At the HSE06 level, TiV2Ga3 (space group Cmmm) shows a lowest optical phonon at the zone centre (negative if imaginary) of 178.3 cm⁻¹.